First-principles data

[DFT (r2SCAN)] trigonal AuCu₂Sn₃ [P-3m1, #164], (10-10) facet, 10.9 Å thick film: density of states within about 0.2 eV of the Fermi level = 0.421 states/eV per atom
[HISS] Ni4Zn [R-3m], (10-11) surface, 8.6 Å film (remark: doubtful: the cells may be in different spin or electronic states, so their differences needn't come from the stated change): density of states within about 0.2 eV of the Fermi level = 0.218 states/eV per atom, spin polarisation near the Fermi level = -2.66 %, largest spin moment on one atom = 0.972 μB
[DFT-PBEsol] Ir₄Al, slab model of the (100) surface, ~9 Å thick ({310} of the parent cubic lattice): density of states within about 0.2 eV of the Fermi level = 0.904 states/eV per atom
[DFT-PBEsol] Au5Ag6Sn [Immm], (001) surface, 6.1 Å film (remark: doubtful): density of states within about 0.2 eV of the Fermi level = 0.332 states/eV per atom
[hybrid DFT (HSE06)] MgPd₆Ga₈, slab model of the (10-11) surface, ≈12-Å-thick layer with the outermost Ga substituted by Al, indices in the ordered crystal's lattice basis: density of states within about 0.2 eV of the Fermi level = 0.235 states/eV per atom
[DFT (LDA)] V4CrMn [P4/mmm], (110) surface, 8.1 Å film: density of states within about 0.2 eV of the Fermi level = 1.081 states/eV per atom
[DFT-PBEsol] CsCl-type NpAs [Pm-3m], (110) surface, 9.7 Å film: density of states within about 0.2 eV of the Fermi level = 2.708 states/eV per atom, spin polarisation near the Fermi level = 90.30 %, largest spin moment on one atom = 3.892 μB
[v2-sregTM] monoclinic Ca₂Pd₆Sb [C2/m, #12], (100) facet, 9.5 Å thick film: density of states within about 0.2 eV of the Fermi level = 0.465 states/eV per atom
[HISS] tetragonal Ti₂TaMn [P4/mmm, #123], (110) facet, 16.8 Å thick film: density of states within about 0.2 eV of the Fermi level = 0.584 states/eV per atom
[SOGGA] rhombohedral Fe₆ZrGe₄ [R-3m, #166], (0001) facet, 6.6 Å thick film (remark: not the ground state; doubtful): density of states within about 0.2 eV of the Fermi level = 0.988 states/eV per atom, spin polarisation near the Fermi level = -10.39 %
[DFT-PBEsol] tetragonal InSn₃ [I4/mmm, #139], (100) facet, 9.3 Å thick film: density of states within about 0.2 eV of the Fermi level = 0.563 states/eV per atom
[DFT-PBEsol] orthorhombic W₇Ag [Cmmm, #65], (100) facet, 7.9 Å thick film: density of states within about 0.2 eV of the Fermi level = 0.804 states/eV per atom
[HSE12s] tetragonal Y₂HfGa₂ [P4/mbm, #127], (100) facet, 7.3 Å thick film: density of states within about 0.2 eV of the Fermi level = 0.818 states/eV per atom
[hybrid DFT (HSE06)] Ta3Si [I-4], (100) surface, 10.2 Å film: density of states within about 0.2 eV of the Fermi level = 0.506 states/eV per atom
[vdW-DF] monoclinic La₃NiCu₃ [C2/m, #12], (001) facet, 14.5 Å thick film: density of states within about 0.2 eV of the Fermi level = 0.849 states/eV per atom
[DFT (r2SCAN)] orthorhombic Ti₃Mo [Imma, #74]: density of states within about 0.2 eV of the Fermi level = 1.228 states/eV per atom
[r2SCAN+SOC] PtBi2 [Pnnm], (001) surface, 10.4 Å film (remark: doubtful): density of states within about 0.2 eV of the Fermi level = 0.528 states/eV per atom
[DFT (r2SCAN)] tetragonal BaRuIrAs₂ [I-4m2, #119]: density of states within about 0.2 eV of the Fermi level = 0.412 states/eV per atom
[DFT (LDA)] tetragonal ordered MgIn₀.₇₅Ga₀.₂₅ [P4/mmm, #123], (110) facet, 9.1 Å thick film: density of states within about 0.2 eV of the Fermi level = 0.456 states/eV per atom
[OFR2] tetragonal HfPdCu [P4/mmm, #123], (110) facet, 9.5 Å thick film: density of states within about 0.2 eV of the Fermi level = 0.534 states/eV per atom
[DFT (LDA)] ScZrCoSi2 [C2/m]: density of states within about 0.2 eV of the Fermi level = 0.574 states/eV per atom
[HISS] RhIn2 [Fm-3m], (111) surface, 7.2 Å film: density of states within about 0.2 eV of the Fermi level = 0.569 states/eV per atom
[DFT-PBEsol] Ti₂ZnGe₃, slab model of the (110) surface, ≈8-Å-thick layer, indices in the ordered crystal's lattice basis: density of states within about 0.2 eV of the Fermi level = 0.642 states/eV per atom
[DFT (r2SCAN)] tetragonal Si₂C (disilicon carbide) [I-4m2, #119], (100) facet, 9.7 Å thick film: density of states within about 0.2 eV of the Fermi level = 0.137 states/eV per atom